## LuMn2O6 in P-31m, No. 162
r²SCAN results
ΔHf: -2.41 eV per atom

## HfZr3C4 in Cmmm, No. 65
HSE results
computed bandgap: 0.00 eV

## InAlGa2As2Sb2 in Pm, No. 6
LMBJ results
hole eff. mass (directional harmonic avg.): 0.174 m_0

## Ta2WVC2 in Pm
v2-sregTM results
density of states within about 0.2 eV of the Fermi energy: 0.415 states/eV per atom

## Hf3Ru2Pt in P4/mmm, on the lattice of Hf3Ru2Ni
PBEsol+DMFT results
largest long-lived d-shell local moment in the paramagnetic state: 0.068 μ_B
maximum instantaneous local moment of a d shell: 1.463 μ_B
m*/m_band: 1.046

## SiBiSe3 in P-31m, No. 162
r²SCAN+D3(BJ) results
lowest zone-centre optic mode frequency (negative when imaginary): 27.90 1/cm

## BaNiSnGe2 in I4mm
GGA-PBEsol results
atomic volume: 21.4 Å^3/atom

## MgAg2SiSe4 in I-4
GGA-PBEsol results
bulk modulus B0: 56 GPa